At the r²SCAN level, the 193Ir Mössbauer effect in Sc₄Ir₂Si (R3̄m, #166) shows a Mössbauer quadrupole splitting of iridium of -1.01 mm/s, a main component V_zz of the EFG tensor at Ir of -6.53 ×10²¹ V/m² and a η of the EFG at Ir of 0.00.
According to HSE, conduction electrons in antiperovskite Sm₃AlC has a Seebeck coefficient at 600 K and a carrier concentration of 1e+18 cm⁻³ of 20 μV/K, a Seebeck coefficient at 600 K and a carrier concentration of 1e+19 cm⁻³ of 18 μV/K, a Seebeck coefficient at 600 K and a carrier concentration of 1e+20 cm⁻³ of -3 μV/K and a Seebeck coefficient at 600 K and a carrier concentration of 1e+21 cm⁻³ of -71 μV/K.
According to r²SCAN with spin–orbit coupling, MnCr₃Te₈ (R3̄m, #166) has a Mn orbital moment for magnetization along [−0.02 0.02 1] of 0.062 μB, a Cr orbital moment for magnetization along [−0.02 0.02 1] of 0.007 μB, a Mn orbital moment for magnetization along [1 −1 0.01] of 0.065 μB and a Cr orbital moment for magnetization along [1 −1 0.01] of 0.013 μB.
At the r²SCAN level, the 197Au Mössbauer spectrum of SrYAuSi3 (Fmmm) shows a Mössbauer quadrupole splitting of gold of 2.79 mm/s, a main component V_zz of the EFG tensor at Au of 26.2 ×10²¹ V/m² and a η of the EFG at Au of 0.14.
According to HSE06 with spin–orbit coupling, the Ge₀.₈₇₅Si₀.₁₂₅/Al₀.₅In₀.₅P heterojunction (substrate: ZnSe(110)) (remark: this method failed a lab check: barrier for electrons) has a conduction-band edge of Al0.5In0.5P above that of Ge0.875Si0.125 of 0.186 eV.
According to r²SCAN+rVV10 with HSE06 band edges, Ia3̄ Gd₂O₃(110) grown on Fm3̄m PbSe(110) (remark: 4f levels left out; this method missed its lab check) has a conduction-band edge of Gd₂O₃ above that of PbSe of 2.91 eV.
According to HSE, Ge at the Ga position in wurtzite GaN (remark: further charges may be stable) has a donor level (+1/0) above E_v of 3.17 eV. Experiment gives GaN (P63mc) a defect level below the conduction band of 0.03 eV (for Ge, donor, Ga site, optical studies).
At the DD-RSH-CAM level, Te vacancy in Cu2Ga2TeS3 (C2) (remark: further charges may be stable) shows a transition level (+2/0) above E_v of 0.46 eV, a transition level (+2/0) below E_c of 1.77 eV, an acceptor level (0/-1) above E_v of 1.90 eV, an acceptor level (0/-1) below E_c of 0.33 eV, a double acceptor level (-1/-2) above E_v of 2.03 eV and a double acceptor level (-1/-2) below E_c of 0.20 eV.